amorphous SiO2 with 4.1 OH per nm², reaction [C4H9O3P]H* + HfI4 → [C4H9O3P]HfI3* + HI at a full inhibitor layer of butylphosphonic acid (bound by BuPO3H2 + OH* → PC4H10O3* + H2O; 3.4 per nm²), less one molecule per cell,, 1.45 nm² cell, gas at 10 Pa by transition-state theory on rev-vdW-DF2//r2SCAN+rVV10 (remark: not checked against measurements; from a constrained structure, not a true saddle; one patch of a glass that a learned potential made; the products lie above the transition state; the slab has a lower form; with estimated vibrations) -> Arrhenius activation energy of the reaction from the adsorbed state at 250 °C 0.43 eV, decadic logarithm of the rate coefficient in s⁻¹ for reaction out of the adsorbed state at 250 °C 9.0, log10 γ (γ = reaction probability per collision) at 250 °C 0.0